Simulation summary

* monoclinic Os2OF8 in C2/m, 189Os Mössbauer effect: r2SCAN+rVV10 eQV_zz(Os) -19.78 mm/s, main component Vzz of the EFG tensor at Os -27.8 ×10²¹ V/m², quadrupole asymmetry parameter for osmium 0.49
* monoclinic La3OsCl3 in P21/m, 189Os Mössbauer effect: r2SCAN+rVV10 eQV_zz(Os) 18.71 mm/s, main component Vzz of the EFG tensor at Os 26.3 ×10²¹ V/m², quadrupole asymmetry parameter for osmium 0.64
* monoclinic Ag3OsBr2F6 in C2/m, 189Os Mössbauer effect: r²SCAN eQV_zz(Os) 3.46 mm/s, main component Vzz of the EFG tensor at Os 4.86 ×10²¹ V/m², quadrupole asymmetry parameter for osmium 0.86
* monoclinic Na5OsO6 in C2/m, 189Os Mössbauer effect: r²SCAN eQV_zz(Os) 9.97 mm/s, main component Vzz of the EFG tensor at Os 14.0 ×10²¹ V/m², quadrupole asymmetry parameter for osmium 0.11
* Gd4OsCl4 in C2/c, 189Os Mössbauer spectrum: r2SCAN+rVV10 eQV_zz(Os) 10.26 mm/s, main component Vzz of the EFG tensor at Os 14.4 ×10²¹ V/m², quadrupole asymmetry parameter for osmium 0.12
* Cs5OsO6 in C2/m, 189Os Mössbauer spectrum: r²SCAN eQV_zz(Os) 20.91 mm/s, main component Vzz of the EFG tensor at Os 29.4 ×10²¹ V/m², quadrupole asymmetry parameter for osmium 0.51
* rhombohedral Ca2HgOsO6 in R3, 189Os Mössbauer effect: r²SCAN eQV_zz(Os) -15.47 mm/s, main component Vzz of the EFG tensor at Os -21.7 ×10²¹ V/m², quadrupole asymmetry parameter for osmium 0.70
* rhombohedral RaOsF6 in R-3m, 189Os Mössbauer effect: r²SCAN eQV_zz(Os) -36.39 mm/s, main component Vzz of the EFG tensor at Os -51.1 ×10²¹ V/m², quadrupole asymmetry parameter for osmium 0.00
* monoclinic NaPb2OsO6 in P21/c, 189Os Mössbauer effect: r²SCAN eQV_zz(Os) -3.27 mm/s, main component Vzz of the EFG tensor at Os -4.59 ×10²¹ V/m², quadrupole asymmetry parameter for osmium 0.94
* trigonal Tl3AcOs2O9 in P-3m1, 189Os Mössbauer effect: r²SCAN eQV_zz(Os) 3.69 mm/s, main component Vzz of the EFG tensor at Os 5.18 ×10²¹ V/m², quadrupole asymmetry parameter for osmium 0.06
* Sr2LuOsO6 in P21/c, 189Os Mössbauer spectrum: r²SCAN eQV_zz(Os) 0.68 mm/s, main component Vzz of the EFG tensor at Os 0.95 ×10²¹ V/m², quadrupole asymmetry parameter for osmium 0.77
* orthorhombic CsNpOsO6 in Imma, 189Os Mössbauer effect: r²SCAN eQV_zz(Os) -12.41 mm/s, main component Vzz of the EFG tensor at Os -17.4 ×10²¹ V/m², quadrupole asymmetry parameter for osmium 0.17
* double perovskite Sr2ScOsO6, 189Os Mössbauer effect: r²SCAN eQV_zz(Os) 0.58 mm/s, main component Vzz of the EFG tensor at Os 0.81 ×10²¹ V/m², quadrupole asymmetry parameter for osmium 0.46
* tetragonal CaOs2P2 in I4/mmm, 189Os Mössbauer effect: r²SCAN eQV_zz(Os) 8.70 mm/s, main component Vzz of the EFG tensor at Os 12.2 ×10²¹ V/m², quadrupole asymmetry parameter for osmium 0.00
* monoclinic potassium osmate in C2/m, 189Os Mössbauer effect: r²SCAN eQV_zz(Os) 6.29 mm/s, main component Vzz of the EFG tensor at Os 8.83 ×10²¹ V/m², quadrupole asymmetry parameter for osmium 0.49
* monoclinic Na2Ag3OsO6 in C2/m, 189Os Mössbauer effect: r²SCAN eQV_zz(Os) -20.55 mm/s, main component Vzz of the EFG tensor at Os -28.9 ×10²¹ V/m², quadrupole asymmetry parameter for osmium 0.17